Q: What does r2SCAN ΔSCF on r2SCAN+rVV10 geometries give for a surface Ti atom (bonded to 5 N, and to S of the adsorbate; 0.1 Å below the adsorbate-free surface's top heavy atom) beside intact adsorbed EtSH on bare TiN(100) (coverage 0.86 per nm²) (remark: its lab check passed, but had no case like this)?
A: The ΔEB(Ti 2p3/2) relative to the substrate line is 0.08 eV, the initial-state contribution to the Ti 2p3/2 core-level shift relative to the substrate peak is 0.15 eV and the ΔBE_final(Ti 2p3/2) vs. substrate peak is -0.07 eV.

Q: What does PBEsol ΔSCF on r2SCAN+rVV10 geometries give for a surface Ti atom (bonded to H and 8 Si; level with the adsorbate-free surface's top heavy atom) beside adsorbed atomic H on bare C54-TiSi2(001) (coverage 0.64 per nm²) (remark: its lab check passed, but had no case like this; the thin slab distorts; the surface is metastable, as it has a lower form)?
A: The ΔEB(Ti 2p3/2) relative to the substrate line is 0.46 eV.